Computed values

With GGA-PBEsol, we obtain for Cu2MnSiSe4 (I-42m) a magnetization M of 0.6 μB per atom.
With HSEsol, we obtain for the calcium aluminum cobalt oxide Ca4AlCo3O10 (Cm) a magnetization M of 0.4 μB per atom.
With HISS, we obtain for intermetallic TiCu3 (Pm-3m) a magnetization M of 0.7 μB per atom.
With r²SCAN, we obtain for intermetallic MnCo2Zn4 (R-3m) (in the unit cell of MnCo2Al4) a magnetization M of 0.9 μB per atom.